Computed values

PBE+D3(BJ) run on SnGeSeS3 (P1) (remark: doubtful: it includes the strain energy of another functional's geometry) finished: energy of mixing from SnGeS4 and SnGeSe4 in the I-4 structure = 2.610 meV/atom